Calculated properties

When TiTa2Ru5B2 in P4/mbm, no. 127 is calculated with r2SCAN, the g(EF) is 0.22 per eV per atom.

We ran r2SCAN on MnRuRh6 in P4/mmm, no. 123 and found that its g(EF) is 0.90 per eV per atom.

We ran r2SCAN on BaAu2Ga3 in P6/mmm, no. 191 and found that its g(EF) is 0.37 per eV per atom.

When LaNiIrSnP in P4/nmm, no. 129 is calculated with r2SCAN, the g(EF) is 0.37 per eV per atom.

We ran r2SCAN on Mn7GeN2 in P4/mmm, no. 123 and found that its g(EF) is 0.50 per eV per atom.

We ran r2SCAN on MnAuAl2 in P4/mmm, no. 123 and found that its g(EF) is 0.34 per eV per atom.

When Y3Au7Ga4 in C2/m, no. 12 is calculated with r2SCAN, the g(EF) is 0.42 per eV per atom.

We ran r2SCAN on ordered In3.75Ga0.25Sn in P4/mmm, no. 123 and found that its g(EF) is 0.38 per eV per atom.

When Nb3Pd2 in I4/mmm is calculated with r2SCAN, the g(EF) is 0.79 per eV per atom.

We ran r2SCAN on LaMn2Al10 in Cmcm, no. 63 and found that its g(EF) is 0.37 per eV per atom.

We ran r2SCAN on TaAuZn2 in P4/mmm, no. 123 and found that its g(EF) is 0.28 per eV per atom.

When LaRhZn in Pnma, no. 62 is calculated with r2SCAN, the g(EF) is 0.49 per eV per atom.